DFT results

1. ScF$_3$(100) at its fivefold site, ligand transfer F* + Si(CH3)4 → CH3* + SiF(CH3)3, which hands CH3 to a top Sc atom (originally bonded to 5 F), lateral cell area of 1.62 nm²: r2SCAN+rVV10 (remark: not checked against measurements; the product has a lower form) reaction energy from the separated reactants to the separated products 1.60 eV, E$_{des}$ of the gaseous product 1.51 eV
2. atomic F adsorbed on hydroxylated bixbyite In2O3(111), with 3.4 bridging OH per nm², θ = 0.56 nm⁻²: RPBE-D3//r2SCAN+rVV10 (remark: not checked against measurements; the gap nearly closes, so it's sensitive to the cell and method) binding energy to the surface (negative if bound) -2.27 eV, E$_{ads}$ (vs. ½ F$_2$) -1.29 eV
3. diffusion of the Ti vacancy along the Σ5 (310)[001] symmetric tilt grain boundary in rock-salt TiN: RPBE (remark: not checked against measurements) energy barrier to migration along [001] 2.73 eV, energy barrier to migration along [1-30] 2.11 eV, lowest-direction migration energy relative to bulk -1.43 eV, migration barrier in the easiest direction minus the bulk's, plus the segregation energy -1.71 eV
4. cubic Cu (space group Fm-3m), chromium replacing copper at the pure edge (1/2)⟨110⟩ dislocation, b = 1/2⟨110⟩, line direction ⟨112⟩, slip plane (111), defect spacing of 8.7 Å along the line: PBEsol (remark: the same calculation in r2SCAN missed its lab check) binding energy to the dislocation (positive = attractive) 0.13 eV
5. C (space group Fd-3m), As on C's site, charge +1, no free-carrier scattering, 1e20 defects/cm³: PBEsol (partly with r2SCAN force constants) + T-matrix and Boltzmann transport (remark: the same calculation in r2SCAN missed its lab check on dopants that give free carriers; from a small supercell, whose images affect the defect strongly) mode-averaged phonon-defect scattering rate at 4 THz with only the interatomic force constants (IFCs) perturbed 0.057 ns⁻¹, mode-averaged phonon-defect scattering rate at 6 THz with only the interatomic force constants (IFCs) perturbed 0.31 ns⁻¹, mode-averaged phonon-defect scattering rate at 8 THz with only the interatomic force constants (IFCs) perturbed 1.1 ns⁻¹, mode-averaged phonon-defect scattering rate at 12 THz with only the interatomic force constants (IFCs) perturbed 7.7 ns⁻¹, mode-averaged phonon-defect scattering rate at 16 THz with only the interatomic force constants (IFCs) perturbed 58 ns⁻¹, mode-averaged phonon-defect scattering rate at 24 THz with only the interatomic force constants (IFCs) perturbed 54 ns⁻¹
6. initially clean AlN(10-10) with 3.2 adsorbed HCl molecules per nm², lateral cell area of 0.93 nm²: r2SCAN+rVV10 mean Bader charge before modification of surface Al bonded to 1 Cl of the added atoms 2.43 e, mean net atomic charge (Bader) after modification, surface Al with 1 added Cl neighbors 2.50 e, pre-modification average Al–N back-bond distance (bonds that remain unbroken) at surface Al sites that bind 1 added Cl 1.810 Å, mean Al–N back-bond length after modification, intact back bonds of surface Al bonded to 1 added Cl 1.885 Å
7. gaseous tantalum pentaiodide (TaI5), I atom (bonded to Ta; I-Ta 2.71 Å; one of 2 alike), isolated molecule: HSE06 ΔSCF on r2SCAN+rVV10 geometries (remark: its lab check passed, but lacked some of these elements) I 3d5/2 XPS binding energy on the vacuum scale with single-line experimental calibration 625.72 eV, E$_B$(I 3d5/2) − E$_B$(I 3d5/2, I bonded to H in HI gas) -1.84 eV
8. SiO2, recoiling Si atom, α-quartz structure, bonded to 4 O, 180-atom cell at 0 K, kicked along [0.5 0.5 -1 -0.51], 36° from pointing at a bonded neighbour, on a line that passes 0.7 Å from the O atom 3.4 Å ahead: r2SCAN molecular dynamics largest single-atom E$_{kin}$ excluding the struck atom, following a recoil of 11.9 eV 2.9 eV, largest single-atom E$_{kin}$ excluding the struck atom, following a recoil of 17.2 eV 4.3 eV, largest single-atom E$_{kin}$ excluding the struck atom, following a recoil of 20.6 eV 5.2 eV, largest single-atom E$_{kin}$ excluding the struck atom, following a recoil of 24.8 eV 6.1 eV, largest single-atom E$_{kin}$ excluding the struck atom, following a recoil of 29.7 eV 7.3 eV, largest single-atom E$_{kin}$ excluding the struck atom, following a recoil of 35.7 eV 8.5 eV
9. Ge vacancy near the pseudomorphic Si$_{0.5}$Ge$_{0.5}$/Si(001) interface, 3.5 Å from interface 1 on the Si$_{0.5}$Ge$_{0.5}$ side, at a site with 2 Ge and 2 Si nearest neighbours: TASK (remark: one site in one model; a nearby site is lower; a lower state of another sort isn't counted; the same calculation in HSE06 missed its lab check) 0/-1 CTL relative to the Si$_{0.5}$Ge$_{0.5}$ VBM 0.18 eV
10. antipolar orthorhombic (Pbca) HfO2 with Y on 6.25% of the cation sites, Si on 3.12% of the cation sites and compensating vacancies on 1.56% of the O sites, stress-free, one quasi-random Hf29Y2SiO63 cell: HSE06 on r2SCAN+rVV10 geometries (remark: not checked against measurements) ΔE relative to the polar Pca2_1 phase -2.8 meV per formula unit
11. α-PbO2-type TiO2 with 4 F for O and 1 Ti vacancy in 8 formula units, lowest arrangement found, stress-free, space group P1: r2SCAN+rVV10 (remark: not checked against measurements; the α-PbO2-type cell's phonons weren't tested) average Ti bond length 1.918 Å, effective coordination number of Ti 5.3
12. bare C54-TiSi2(001), reacted ClF3 (split into Cl (on Ti) and 3 × F (on Ti)), coverage 0.64 per nm²: r2SCAN on r2SCAN+rVV10 geometries (remark: the thin slab distorts; the surface is metastable, as it has a lower form; other products may be lower) adsorbate-modified work function 4.94 eV
13. hydroxylated m-HfO$_2$(001) with 7.6 bridging OH groups per nm², reaction O-H* + O-MoO2Cl* → (O)2MoO2* + HCl (later ligand exchange; following O-H* + MoO2Cl2 → O-MoO2Cl* + HCl; the grafted Mo is bonded to two O and one OH of the surface), 1.06 nm² slab cell: ωB97M-V//r2SCAN+rVV10 (remark: not checked against measurements) ΔE to the non-interacting products (reaction energy) 1.83 eV, reaction energy to separated products at the most favourable site found 1.40 eV
14. polar orthorhombic (Pca21) Hf0.5Zr0.5O2 with Mg on 3.12% of the cation sites and compensating vacancies on 1.56% of the O sites, clamped to the polar phase's (001) plane at -2% biaxial strain, in its own lowest orientation, one quasi-random Zr16Hf15MgO63 cell: r2SCAN+rVV10 effective coordination number of O 3.4, average bond length of O 2.131 Å
15. hexagonal YPdIn (space group P-62m), DFT-r2SCAN optimised crystal structure: r2SCAN + Boltzmann transport with a constant mean free path (remark: this method missed its lab check; may not be converged; so anisotropic that a polycrystal's value can lie far from the mean) effective carrier density derived from the magnitude of the averaged Hall coefficient at 295 K 2.52 ×10²² cm⁻³, carrier Hall mobility normalised to a mean free path of 1 nm at 295 K 1.57 cm²/(V s)
16. aqueous [Cu(C$_2$H$_2$N$_3$)(H$_2$O)] complex, linear, singlet, ligand bound by 1 ring N; ligand, in any protonation state: 1,2,3-triazole: ωB97M-V/SMD//B3LYP-D4 with no outer waters energy of the highest occupied molecular orbital -9.055 eV, orbital energy of the possibly diffuse LUMO 0.634 eV, implicit-solvent free energy of solvation -105.2 kJ mol⁻¹, dipole magnitude 9.55 D
17. hexafluoroacetylacetone (enol) adsorbed on bare anatase TiO2(101), coverage 0.86 per nm², intact: ωB97M-V//r2SCAN+rVV10 (remark: not checked against measurements; at best metastable, as a reacted form is lower in r2SCAN+rVV10) binding energy to the surface (negative if bound) -1.34 eV
18. β-Si3N4 (space group P63/m), V on Si's site, charge -1, 2 unpaired electrons, no free-carrier scattering, 1e20 defects/cm³: r2SCAN + T-matrix and Boltzmann transport (remark: this method missed its lab check on dopants that give free carriers; the defect's scattering is probably a little low; leaves out scattering by the defect's spin or reorientation; this method makes the pure crystal's conductivity far too high) lattice thermal conductivity perpendicular to the c axis at 300 K 66.4 W/(m K), c-axis lattice thermal conductivity κ$_L$ at 300 K 120 W/(m K)
19. gaseous ZrClI, name: chloroiodozirconium: PBE0-D3(BJ)//ωB97X-D3(BJ) (remark: not checked against measurements) adiabatic ionization energy 7.08 eV
20. CaAg2 (space group Imma), r2SCAN structure, axes a < b < c: HSE06 a-axis ρ₀λ figure of merit in the constant-mean-free-path approximation 11.7 ×10⁻¹⁶ Ω m², product of bulk resistivity and electron mean free path for current along b, with constant mean free path 18.4 ×10⁻¹⁶ Ω m², (ρ₀λ)_c, constant mean free path 15.7 ×10⁻¹⁶ Ω m², resistivity scaling figure of merit ρλ (constant-λ approximation, from orientation-averaged σ) 14.7 ×10⁻¹⁶ Ω m²
21. gaseous SeO2Br, name: bromodioxoselenium: binary-encounter-Bethe (BEB) theory on Hartree-Fock orbitals with an ωB97M-V threshold (remark: not checked against measurements; its ionization threshold is unsure) maximum total ionisation cross section by electron impact 8.85 Å², incident electron energy at maximum ionization cross section 82 eV
22. gaseous TiCpMe2, name: (cyclopentadienyl)dimethyltitanium: CCSD(T)//ωB97X-D3(BJ) (remark: not checked against measurements) vertical IP 6.88 eV, adiabatic ionization energy 6.59 eV, vertical first electron affinity 0.23 eV, electron affinity E(optimized neutral) − E(optimized anion) 0.54 eV, VDE (anion) 0.73 eV
23. monoclinic HfZrO$_4$ (space group Pc), La$_{Hf}$ defect, polar orthorhombic phase, Hf and Zr in alternate (001) planes, charge 0, spin 1/2, about C1 symmetry, nucleus: Hf with 7 O at 2.02 to 2.23 Å, 2.2 Å from the atom with the most spin: DD-PBE0 on HSE06 geometries (remark: a lower, rearranged state exists; the defect's images may have set the spin's place; the isotropic part lacks core polarization) isotropic hyperfine coupling constant of ¹⁷⁷Hf -21.9 MHz, ¹⁷⁷Hf anisotropic hyperfine parameter b (A∥ = a + 2b) -0.73 MHz
24. H$_2$S on the Si(100)-(2×1):Br surface, one Br on every dimer atom, intact molecule, surface coverage 0.85 nm^-2: r2SCAN+rVV10 E$_{def}$(surface) 0.00 eV, molecular deformation energy on adsorption 0.00 eV, ΔE$_{int}$ of the deformed adsorbate and slab -0.20 eV, change in nonlocal dispersion energy on adsorption -0.10 eV, ΔZPE_ads 0.03 eV, largest harmonic wavenumber of the adsorbed species 2703 cm⁻¹